Ta2WMoO11 in R3m, #160, Zr dopant on a Ta site (Zr_Ta) (site 2 of 2), 1 out of 4 by LAK (remark: doubtful: it includes the strain energy of another functional's geometry) => energy of substitution 1.43 eV
Sr2Pt6BP in R-3m, #166, neutral interstitial P (P_i), vs. pure elements, 30 atoms/cell by DFT (LDA) (remark: doubtful: it includes the strain energy of another functional's geometry) => defect formation energy -0.03 eV
TiNi12 in I4/mmm, #139, Al dopant on a Ni site (Al_Ni) (12-fold site), 1 out of 24 by DFT-r2SCAN => energy of substitution -1.42 eV
Hg2Zn5S6Te in R3m, #160, F dopant on a S site (F_S) (site 2 of 6), 1 out of 18 by DFT-HSE06 => calculated energy separation between the highest filled and lowest empty states 0.000 eV
MgSnSb2 in I-42d, (110) surface, 6.9 Å film by DFT-PBEsol => electron affinity 4.64 eV
Gd2BiO2 in I4/mmm, (100) surface, 3.9 Å film by DFT-HSE06 (remark: doubtful: it includes the strain energy of another functional's geometry) => E_surf 0.89 J m⁻²
Nb2ZrCr in Cmmm, #65 by DFT-r2SCAN => DOS near EF (about ±0.4 eV) 1.125 states/eV per atom, GH 27.23 GPa, E_Hill 76.92 GPa, Poisson's ratio (Hill) 0.412, longitudinal sound velocity vl (polycrystalline) 4.847 km s⁻¹, transverse acoustic velocity vT in polycrystalline form 1.872 km s⁻¹
V2Ru3 in I4/mmm, #139, Ti dopant on a vanadium site (Ti_V), 1 out of 10 by DFT-HSE06 => energy of substitution -0.79 eV
Hf3Pd2NiGaAl2 in Amm2, #38, (010)-oriented surface, thickness t = 6.1 Å by r2SCAN+rVV10 => DOS near EF (about ±0.2 eV) 0.780 states/eV per atom
CaNi2Ga in C2/m by DFT (LDA) => DOS near EF (about ±0.4 eV) 0.531 states/eV per atom
PdNiSb in F-43m, (110) surface, 8.3 Å film by r2SCAN+rVV10 => calculated energy gap 0.00 eV
AsP in P21/m, #11, Pb dopant on an As site (Pb_As), 1 out of 16 by r2SCAN+D3(BJ) (remark: doubtful: it includes the strain energy of another functional's geometry) => energy of substitution 0.27 eV
MgY2Sc in P4mm, #99, neutral interstitial Mg (Mg_i), simulation box of 32 atoms by DFT-r2SCAN => greatest distance moved by any host atom 1.728 angstrom
TaSiTe in P4/nmm, #129 by r2SCAN+rVV10 => DOS near EF (about ±0.2 eV) 0.392 states/eV per atom
BaVO2H in P4/mmm, #123 by DFT-r2SCAN => cell length a 4.005 angstrom, c 3.895 angstrom
HfNb2MoC4 in C2/m, #12, (010)-oriented surface, thickness t = 7.9 Å by r2SCAN+SOC => DOS near EF (about ±0.2 eV) 0.484 states/eV per atom